compound, system, functional, remark, result
reaction of SiH(CH3)2(OSiH3) with HF in water to give SiHF(CH3)2 and SiH3(OH), "un-ionized molecules at 1 M in pure water, without explicit solvation", ωB97M-V/SMD//B3LYP-D4, checked against only a few measurements; the continuum hydrates HF too weakly, "ΔG_rxn at 25 °C -33.8 kJ mol⁻¹; reaction energy (electronic, no ZPE or thermal corrections) -29.7 kJ mol⁻¹"
the aqueous reaction H3PO4 + Sn(OH)(CH3)2(OSn(OH)2(CH3)) → Sn(OH)(CH3)2(OP(O)(OH)2) + Sn(OH)3(CH3), "undissociated molecules at 1 mol/L in pure water, no explicit solvent", DLPNO-CCSD(T)/CBS//B3LYP-D4 plus ωB97M-V/SMD solvation, checked against only a few measurements, ΔG_rxn at 25 °C -40.5 kJ mol⁻¹
reaction of Si(OH)2(CH3)(OSiH3) with H2O2 in water to give Si(OH)2(OCH3)(OSiH3) and H2O, "un-ionized molecules at 1 M in pure water, without explicit solvation", r2SCAN-D4/SMD//B3LYP-D4, checked against only a few measurements, ΔG_rxn at 25 °C -323.4 kJ mol⁻¹
reaction of HF with Ge(GeH3)3(OGeH3) in water to give GeF(GeH3)3 and GeH3(OH), "un-ionized molecules at 1 M in pure water, without explicit solvation", LC-ωPBE-D3(BJ)/SMD//B3LYP-D4, checked against only a few measurements; the continuum hydrates HF too weakly, ΔG_rxn at 25 °C -33.9 kJ mol⁻¹
reaction of HCl with Zr(OH)(OSiH3)3 in water to give SiH3(OH) and ZrCl(OH)(OSiH3)2, "un-ionized molecules at 1 M in pure water, without explicit solvation", r2SCAN-D4/SMD//B3LYP-D4, checked against only a few measurements, ΔG_rxn at 25 °C -21.6 kJ mol⁻¹
step SiF3(N(CH3)(SiH3)) + HF → SiH3(NHCH3) + SiF4 in aqueous medium, "un-ionized molecules at 1 M in pure water, without explicit solvation", LC-ωPBE-D3(BJ)/SMD//B3LYP-D4, checked against only a few measurements; the continuum hydrates HF too weakly, ΔG_rxn at 25 °C -40.8 kJ mol⁻¹
exchange reaction Si(OH)3(OGa(OH)2(H2O)) + H3PO4 → P(O)(OH)2(OGa(OH)2(H2O)) + Si(OH)4 in aqueous medium, "un-ionized molecules at 1 M in pure water, without explicit solvation", ωB97M-V/C-PCM//B3LYP-D4, checked against only a few measurements, ΔG_rxn at 25 °C -23.8 kJ mol⁻¹
the aqueous reaction HCl + AlCl2(AsH2)(H2O) → AsH3 + AlCl3(H2O), "undissociated molecules at 1 mol/L in pure water, no explicit solvent", DLPNO-CCSD(T)/CBS//B3LYP-D4 plus ωB97M-V/SMD solvation, checked against only a few measurements, ΔG_rxn at 25 °C -107.0 kJ mol⁻¹